Simulation summary

r2SCAN+rVV10 gives the ligand transfer F* + SiCl4 → Cl* + SiFCl3, which hands Cl to a top Al atom (originally bonded to 3 O and 3 F) on fluorine-passivated α-Al₂O₃(0001) with 15.3 fluorine atoms per nm² (surface unit cell of 1.37 nm²) (remark: a surface atom is also pulled from its site; the product has a lower form) a zero-point contribution to the reaction energy with reactants and products both at infinite separation of -0.01 eV.
RPBE//r2SCAN+rVV10 gives the etch step (*Si)2SiF2 + H2O2(g) → (*Si)SiF2(OH) + *Si(OH) (H2O2 breaking the Si-Si back bond; once the site has reacted with 1 HF) on Si(100)-(2×1), with one H on each dimer atom (1.18 nm² cell) (remark: not checked against measurements) an energy change from the separated reactants to the product of -3.62 eV and an energy change of reaction from isolated reactants to product, best site found of -3.86 eV.
transition-state theory on RPBE with r2SCAN+rVV10's prefactor gives an individual N atom on the (110) surface of Cu (remark: the same calculation in r2SCAN+rVV10 missed its lab check on barriers) an adatom hop rate per path along the easy diffusion direction at 25 °C of 3.8e+07 s⁻¹, an adatom hop rate per path along the easy diffusion direction at 100 °C of 4.4e+08 s⁻¹, an adatom hop rate per path along the easy diffusion direction at 250 °C of 7.3e+09 s⁻¹ and an adatom hop rate per path along the easy diffusion direction at 400 °C of 3.4e+10 s⁻¹.
harmonic transition-state theory on r2SCAN+rVV10//rev-vdW-DF2 predicts that the reaction Mo(NH3)F4* → Mo(NH3)F3* + F* on Mo/N-terminated β-Mo2N(001) (remark: the same calculation in rev-vdW-DF2 missed its lab check on barriers) has a log10 of the reverse rate constant in s⁻¹ at 300 °C, per site at unit coverages of 4.6.
ωB97X-D3(BJ) gives gaseous IrMeCl3 (name: trichloro(methyl)iridium) a Hirshfeld charge on Ir of 0.37 e, a q_Hirshfeld(CH₃) of 0.03 e, a min. signed Hirshfeld charge on one Cl atom of -0.16 e, a most positive Cl net atomic charge by Hirshfeld partitioning of -0.08 e, a net Hirshfeld spin population at the Ir site of 0.65 and a Hirshfeld spin population on CH₃ of 0.00.
RPBE+D4 gives Co at the Cu(111)/bilayer graphene coincidence interface (one solute atom in 0.66 nm², cells matched 12:13 at the surfaces, in-plane twist 16.1°, graphene strains -1.5% and -1.5%) (remark: not checked against measurements; an idealized interface, with no sites tried inside the graphene) a minimum segregation energy over all sites, relative to a substitutional site in bulk Cu (negative if bound) of 0.03 eV.
hybrid DFT (HSE06) gives beryllium-doped wurtzite ZnO (50% of cation sites) (fully relaxed, single Zn₂₄Be₂₄O₄₈ SQS, single domain) (remark: the same calculation in r2SCAN+rVV10 missed its lab check) a d31 of -1.5 pm/V and a d15 of -3.3 pm/V.
DFT (r2SCAN) predicts that a Ga atom (bonded to 4 O; 3.49 Å from the defect) at an O vacancy (charge 0; the missing O was bonded to 1 In and 3 Zn; nearest metals In at 1.6 Å, Zn at 1.8 Å, Zn at 2.2 Å, Zn at 2.6 Å and In at 3.2 Å) in amorphous InGaZnO4 (remark: such values missed their lab check; a learned potential made the glass) has a nuclear quadrupole coupling constant C_Q of ⁷¹Ga of 19.5 MHz and an EFG asymmetry parameter η of 0.28.
r2SCAN+rVV10 predicts that the reaction Zr-O + HCl → Zr-Cl + H-O of one molecule with one Zr-O bond in ZrO₂ in non-crystalline form (for one representative 2.05 Å Zr–O bond, attacked Zr coordinated by 7 O, leaving O by 3 Zr, at 98° and 140° to the breaking bond) (remark: this method missed its lab check on reaction energies; a learned potential made the glass; other bonds change too; the search is unsure in glasses with a metal; the molecule falls apart with no barrier; the attacked bond doesn't fully break; includes a lasting rearrangement of the glass) has a ΔrE relative to the infinitely separated molecule and glass, negative if exoergic of 1.24 eV.
r2SCAN+rVV10 predicts that the reaction F* + H* → HF(g) (recombinative desorption) at two bonded surface atoms (Si-F and Ge-H) on otherwise H-covered Si(110) (1.25 nm² cell) (remark: its k-points omit Γ, so the gap may be too wide) has a vacuum-aligned highest occupied eigenvalue of the initial slab of -5.44 eV, a slab LUMO energy relative to vacuum before the reaction step of -3.36 eV and an E_HOMO (slab, vs. vacuum, after reaction, any gas product removed) of -5.25 eV.
CCSD(T)-corrected RPA+rSE//r2SCAN+rVV10 gives Mo(CO)₆ on an amorphous SiO₂ surface with an Si-CH₃ density of 4.1 nm⁻² (adsorbed without dissociation, 0.69/nm²) (remark: not checked against measurements; one small patch, and a learned potential made the glass) an Ead (negative values indicate attraction to the surface) of -0.52 eV.
r2SCAN+rVV10 gives a C atom (in C9H21O3Ti; bonded to 3 H and C; one of 6 alike) of the adsorbed product of the step N-H* + Ti(OiPr)4 → N-Ti(OiPr)3* + iPrOH on β-Si₃N₄ (0001) with surface densities of 6.0 nm⁻² for NH₂ and 6.0 nm⁻² for NH (adsorbate coverage of 0.67 per nm²) (remark: the product may have lower forms) a C-H bond distance of 1.09 Å, a C–C bond length of 1.52 Å and a z − z(top heavy atom of the adsorbate-free surface) of 3.0 Å.
RPBE//rev-vdW-DF2 gives the decomposition of surface-bound CH₃CH₂I to surface-bound CH₃CHI and hydrogen adatom on Rh(111) (remark: only an estimate, as no saddle converged; further bonds break past the saddle; the top lies below the separated reactants or products) an activation barrier relative to the adsorbed reactant of 0.66 eV and a saddle-point energy with respect to the gaseous reactant of 0.34 eV.
hybrid DFT (HSE06) predicts that wurtzite GaN co-doped with Zn (33.3% of cation sites) and Ta (16.7% of cation sites) (zero stress, one Ga₂₄Zn₁₆Ta₈N₄₈ special quasirandom structure (SQS)) (remark: not checked against measurements) has an ε⊥^S (static, E ⊥ c) of 11.09 and an ε33^S (static) of 13.91.
HSE06 on r2SCAN geometries gives an O atom (bonded to 3 Ga; 3.31 Å from the defect) at an O vacancy holding one H (charge -1; as H on metal; the missing O was bonded to 3 Ga; nearest metals Ga at 1.8 Å, Ga at 1.9 Å, Ga at 2.4 Å, Ga at 3.3 Å and Ga at 3.6 Å) in am-Ga₂O₃ (remark: such values missed their lab check; a learned potential made the glass; metals trap two of the electrons, and in HSE06 such forms are almost never as stable as charge +1) a C_Q(¹⁷O) of 5.74 MHz.
r2SCAN+rVV10 gives the reaction [C6H18NSi2]* + MoO2Cl2 → Cl* + [C6H18NSi2]MoO2Cl* at a full inhibitor layer of hexamethyldisilazane (bound by SiMe3(NHSiMe3) → Si2C6H18N* + ½ H2; 1.7 per nm²) on clean TiN (100) facet (1.78 nm² surface unit cell) (remark: not checked against measurements; in the adsorbed product the ligand only bridges to the surface; its electronic state is in doubt) an energy change of reaction from isolated reactants to adsorbed products of -2.90 eV.
DLPNO-CCSD(T)/CBS//B3LYP-D4 plus ωB97M-V/SMD solvation with no outer waters gives [Bi(H₂O)₈]³⁺(aq) + C₂H₂N₃⁻(aq) ⇌ [Bi(C₂H₃N₃)(OH)(H₂O)₄]²⁺(aq) + 3 H₂O (ligand, in any protonation state: 1,2,4-triazole) (remark: the same calculation in ωB97M-V/SMD missed its lab check; the method's mean absolute error on like measurements is 9.5 log units) a log10 of the association constant at 25 °C of 18.3.
r2SCAN+rVV10 gives polar orthorhombic (Pca21) HfO2 with Al on 6.25% of the cation sites and F on 3.12% of the anion sites (stress-free, one quasi-random Hf30Al2O62F2 cell, uniform polarization reversal through the tetragonal structure) (remark: this method missed its lab check; the tetragonal structure is distorted; real films switch at far lower fields) an intrinsic coercive field from the maximum slope of the switching path, forward of 15.6 MV/cm and a backward-switching intrinsic Ec, from the steepest gradient of the energy–polarization path of 20.1 MV/cm.
rev-vdW-DF2//r2SCAN+rVV10 predicts that the reaction H(g) + NH2* → NH* + H2(g) (abstraction by a radical) at a surface C atom on H-terminated 4H-SiC(0001̄) (except at the reaction site) (with H bonded to a neighboring C, cell area 0.98 nm²) (remark: not checked against measurements) has an E_ads before reaction (negative = bound) of -0.25 eV, a reaction energy after byproduct desorption, relative to the separated reactants of -0.70 eV, a reaction energy from isolated reactants to adsorbed products (before desorption) of -0.78 eV and an energy cost of releasing the product molecule from the surface into the gas phase of 0.08 eV.
HSE06 ΔSCF on r2SCAN geometries predicts that an O atom (neighbours Ga at 1.82 Å (which has 4 O), In at 2.11 Å (6 O), In at 2.21 Å (4 O); 2.77 Å from the defect) at interstitial H (charge -1; as H on metal; nearest metals In at 1.7 Å, Zn at 2.8 Å, In at 3.1 Å, Ga at 3.2 Å and Ga at 3.2 Å) in amorphous In-Ga-Zn oxide (In:Ga:Zn = 3:2:1) (remark: not checked against measurements; a learned potential made the glass; usually not the lowest form at this charge; without the cell's charged background, about 0.2 eV higher per unit of positive charge) has an EB(O 1s) − ⟨EB(O 1s, defect-free film)⟩ of -0.59 eV.
DFT (LDA) predicts that Te-doped polar orthorhombic ZrO₂ (Pca2₁) with Te on 12.5% of cation sites (fully relaxed (zero stress), one Zr₂₈Te₄O₆₄ SQS realization, single ferroelectric domain, Voigt axes 1 ∥ long lattice vector and 3 ∥ P counted from fluorite) (remark: not checked against measurements) has an elastic modulus C11 of 366 GPa, an elastic modulus C22 of 351 GPa, an elastic modulus C33 of 344 GPa, an elastic modulus C23 of 128 GPa, an elastic modulus C13 of 125 GPa and an elastic modulus C12 of 162 GPa.
rev-vdW-DF2 gives MoO₂Cl₂ on the Si-terminated tetragonal MoSi₂(112) surface at an initial Cl coverage of 8.1 atoms/nm² (1.24 nm² surface supercell) (remark: the surface itself rearranges; the layer rearranges into a higher form than its reference, and a lower one may exist; it may split as it lands; the layer has a lower arrangement that the search missed; may include a further rebuilding of the surface) a nearest-neighbour Mo_ads–Si_surf distance of 2.52 Å, a nearest-neighbour distance from adsorbate Mo to surface Mo of 3.06 Å, a nearest-neighbour Cl_ads–Si_surf distance of 2.19 Å, a nearest-neighbour O_ads–Si_surf distance of 1.69 Å, a nearest-neighbour O_ads–Mo_surf distance of 2.11 Å and a largest Mo-Cl bond length inside the adsorbate of 2.61 Å.
DFT (r2SCAN) predicts that Ru segregant at the Σ3 (112)[11̄0] STGB in bcc Mo (replacing Mo at the most open boundary site, coverage of one solute atom per 0.73 nm²) (remark: this method missed its lab check) has a segregation energy from substitutional solution in bulk molybdenum (negative when the solute is bound) of -0.39 eV.
HSE06 ΔSCF on r2SCAN geometries gives an O atom (neighbours Ga at 1.85 Å (which has 4 O), Zn at 1.94 Å (4 O), In at 2.06 Å (5 O)) in amorphous In-Ga-Zn oxide (In:Ga:Zn = 3:1:2) (defect-free, quenched sample 3) (remark: not checked against measurements; a learned potential made the glass) an EB(O 1s) − ⟨EB(O 1s, defect-free film)⟩ of 0.46 eV.
r2SCAN on HSE06 geometries predicts that a vacancy of Hf next to a vacancy of O in HfZrO4 (Pc) (polar orthorhombic phase, Hf and Zr in alternate (001) planes, charge -1, spin 1/2, on the O site with 2 Hf and 1 Zr at a mean 2.11 Å, about C1 symmetry) (remark: this charge is never the stable one) has a net unpaired spin on all hafnium atoms combined of -0.01 electrons, a net unpaired spin on all oxygen atoms combined of 1.03 electrons and a net unpaired spin on all zirconium atoms combined of -0.02 electrons.
DFT (PBEsol) predicts that Hf₀.₅Zr₀.₅O₂:Gd (Pca2₁, 6.25% cation-site substitution, 1.56% of O sites vacant for charge balance) ((111) thin film, -2% epitaxial strain, one Hf₁₅Zr₁₅Gd₂O₆₃ SQS supercell, lowest unconstrained path found for ferroelectric switching of 32 f.u.) (remark: not checked against measurements) has a transition-state energy for polarization switching, relative to the initial polar state of 30.7 meV per formula unit.
DFT (r2SCAN) gives the C54 TiSi2(001) / about 10 Å of melt-quenched TaN / C54 TiSi2(001) junction (mean of 3 small samples, listed from the bottom up, close-packed rows parallel, with a the shortest axis and c the longest) (remark: this method missed its lab check; a learned potential made the glass; it has moments that may be an artifact) a lowest unrelaxed work of separation among the cuts of 3.67 J/m2.
ωB97M-V//ωB97X-D3(BJ) gives gaseous AlMe(NH3) (name: ammine(methyl)aluminium) a contribution of aluminum 3s atomic orbitals to the molecular orbital that loses an electron on vertical ionization of 44 %, a contribution of aluminum 3p atomic orbitals to the molecular orbital that loses an electron on vertical ionization of 26 %, a contribution of carbon 2p atomic orbitals to the molecular orbital that loses an electron on vertical ionization of 15 %, a contribution of hydrogen 1s atomic orbitals to the molecular orbital that loses an electron on vertical ionization of 4 %, an ionized-orbital character not attributable to occupied free-atom shells (vertical ionization) of 5 % and a r_rms of the orbital vacated on vertical ionisation of 1.9 Å.
DFT (PBEsol) gives polar orthorhombic (space group No. 29) ZrO₂ co-substituted with Al (12.5% of cation sites) and Si (6.25% of cation sites) plus compensating O-site vacancies (3.12% of O sites) (zero stress, one Zr₂₆Al₄Si₂O₆₂ special quasirandom structure (SQS)) (remark: not checked against measurements; the polar phase is strongly distorted) an average high-frequency dielectric constant ε∞ of 5.12.
hybrid DFT (HSE06) predicts that the vacancy paired with the vacancy in Ge-I (at the measured lattice, charge -2, spin 1, about C2h symmetry, nucleus: Ge with 3 Ge at 2.49 to 2.51 Å, 3.35 Å from the atom with the most spin, mean of 2 alike) (remark: the ground state is unsure; probably depends on the cell's size) has an integrated spin magnetization in the atom's Voronoi volume of 0.107 electrons, a spin-up minus spin-down s occupation in the atom's PAW sphere of 0.034 electrons, an atomic p spin population ρp (PAW sphere) of 0.035 electrons and an atomic d spin population ρd (PAW sphere) of 0.001 electrons.
r2SCAN molecular dynamics predicts that one impact of a neutral 15 eV He atom on bare W(100) (incident along the normal, on a line that passes 0.19 Å from W 1.5 Å below the top and 0.21 Å from W 4.7 Å below the top, slab at 0 K, depths below the host's highest atom, negative above it) (remark: one trajectory, not a mean) has a slab KE at t = 0.5 fs of 0.00 eV, a slab KE at t = 2.9 fs of 0.00 eV, a slab KE at t = 5.4 fs of 0.00 eV, a slab KE at t = 7.9 fs of 0.00 eV, a slab KE at t = 10.6 fs of 0.01 eV and a slab KE at t = 14.2 fs of 0.22 eV.
r2SCAN+rVV10 predicts that a single Cu adatom on Co(0001) with 0.25 ML Sn substituted into the top layer (remark: not checked against measurements; the added element's arrangement is assumed) has an adatom migration barrier for hopping in the most favorable direction of 0.360 eV.